r²SCAN+D3(BJ) gives WV2S2Se4 (space group #156) ([11-20], [1-100] shear strain component = +1.5%) a mean distance to the nearest neighbour of 2.450 Å, a shortest distance from W to its first shell of neighbours of 2.420 Å and a longest distance from W to its first shell of neighbours of 2.434 Å.
GGA-PBEsol predicts that Ni7Ga (space group #139) (keeping the Fe7Ga lattice) has a mean distance to the nearest neighbour of 2.422 Å and a mean distance from the Ni site to its first shell of neighbours of 2.556 Å.
GGA-PBEsol gives Fe5Sn (space group #164) (biaxially strained by -4.5% in the (0001) plane, cell otherwise fixed) a mean distance to the nearest neighbour of 2.381 Å, a shortest distance from Fe to its first shell of neighbours of 2.347 Å and a longest distance from Fe to its first shell of neighbours of 2.838 Å.
r2SCAN meta-GGA gives La5Nb2O12 (space group #12) (under uniaxial strain of +2.25% in the [100] direction, other dimensions fixed) a mean distance to the nearest neighbour of 2.216 Å, a shortest distance from La to its first shell of neighbours of 2.432 Å and a longest distance from La to its first shell of neighbours of 2.576 Å.
r²SCAN+D3(BJ) gives HfTiBr6 (space group P-31m) (+4.5% biaxial strain in the (11-20) plane, other dimensions held) a mean distance to the nearest neighbour of 2.632 Å.
GGA-PBEsol gives CrFe2Te4 (space group #8) (keeping the CrV2Te4 lattice) a mean distance to the nearest neighbour of 2.600 Å and a mean distance from the Fe site to its 9 nearest neighbours of 2.847 Å.
r2SCAN meta-GGA gives Re3Co (space group #194) (keeping the Mn3Co lattice) a mean distance to the nearest neighbour of 2.405 Å and a mean distance from the Re site to its 12 nearest neighbours of 2.439 Å.
HSE06 hybrid DFT predicts that CuInSi2O6 (space group #146) (biaxially strained by +1% in the (0001) plane, cell otherwise fixed) has a mean distance to the nearest neighbour of 1.839 Å, a shortest distance from Si to its first shell of neighbours of 1.779 Å and a longest distance from Si to its first shell of neighbours of 1.830 Å.